Computed values

Within r2SCAN, a neutral Fe vacancy in Mg2FeH6 (Fm-3m) (36-atom cell) is found to have a net spin magnetic moment per cell of 2 Bohr magnetons and a highest spin magnetic moment among all atomic sites of 0.132 Bohr magnetons.

Within r2SCAN, a substitutional vanadium impurity at the Ge site in MgGeAs2 (#122) (1 in 8) is found to have a net spin magnetic moment per cell of 1 Bohr magnetons and a highest spin magnetic moment among all atomic sites of 1.217 Bohr magnetons.

Within PBEsol, the Rh_W defect in tetragonal WO3 (#130) (25% Rh) (remark: doubtful: the moment doesn't fit the electron count, so bands are partly filled on this k-mesh) is found to have a net spin magnetic moment per cell of 2.04 Bohr magnetons and a highest spin magnetic moment among all atomic sites of 0.632 Bohr magnetons.

The O_F defect in KSnF3 (#148) (16.7% O) was studied in mBJ, where its net spin magnetic moment per cell equals 1 Bohr magnetons and its highest spin magnetic moment among all atomic sites equals 0.522 Bohr magnetons.

The Mo_Y defect in thortveitite-type Y2Si2O7 (1 in 6) was studied in PBEsol, where its net spin magnetic moment per cell equals 3 Bohr magnetons.

Within PBEsol, Ge substituting for O (site 2 of 5) in β-MgMoO4 (C2/m) (1 in 32) is found to have a net spin magnetic moment per cell of 2 Bohr magnetons.

Within AM05, Te substituting for P (6-fold site) in KP (P212121) (1 in 16) is found to have a net spin magnetic moment per cell of 1 Bohr magnetons and a highest spin magnetic moment among all atomic sites of 0.404 Bohr magnetons.

Ta substituting for U in Cs2US4 (I4/mmm) (1 in 5) was studied in HSE06 (remark: doubtful), where its net spin magnetic moment per cell equals 1 Bohr magnetons.

Within PBEsol, the V_Sc^{0} defect (12-fold site) in Mg3Sc4Rh (#123) (32-atom cell) (remark: doubtful) is found to have a net spin magnetic moment per cell of 0.427 Bohr magnetons.

Within r2SCAN, the Cu_Pd defect in Cs2PbPdCl6 (#225) (1 in 4) (remark: doubtful: the cells may be in different spin or electronic states, so their differences needn't come from the stated change) is found to have a net spin magnetic moment per cell of 5.912 Bohr magnetons.

Within HISS, the Cu_i^{0} defect in CaAg2ZnF8 (#12) (24-atom cell) is found to have a net spin magnetic moment per cell of 3 Bohr magnetons and a highest spin magnetic moment among all atomic sites of 0.847 Bohr magnetons.

The V_S^{0} defect (site 1 of 3) in Zr2TiS6 (#164) (36-atom cell) was studied in rVV10 (remark: doubtful: the moment doesn't fit the electron count, so bands are partly filled on this k-mesh), where its net spin magnetic moment per cell equals 1.89 Bohr magnetons and its highest spin magnetic moment among all atomic sites equals 0.486 Bohr magnetons.

Within LDA+U, Cu substituting for Ca in CaF2 (Fm-3m) (1 in 8) (remark: doubtful) is found to have a net spin magnetic moment per cell of 1 Bohr magnetons and a highest spin magnetic moment among all atomic sites of 0.792 Bohr magnetons.

The Pb_i^{0} defect in Ba3Ti2PbO9 (#38) (30-atom cell) was studied in LDA (remark: doubtful: the moment doesn't fit the electron count, so bands are partly filled on this k-mesh), where its net spin magnetic moment per cell equals 0.831 Bohr magnetons and its highest spin magnetic moment among all atomic sites equals 0.167 Bohr magnetons.

Within LDA, Zr substituting for In in chalcopyrite AgInS2 (I-42d) (12.5% Zr) (remark: doubtful) is found to have a net spin magnetic moment per cell of 0.196 Bohr magnetons and a highest spin magnetic moment among all atomic sites of 0.129 Bohr magnetons.

The V_Sb^{0} defect in LiMnSb (#129) (24-atom cell) was studied in PBEsol (remark: doubtful), where its net spin magnetic moment per cell equals 0.332 Bohr magnetons and its highest spin magnetic moment among all atomic sites equals 3.820 Bohr magnetons.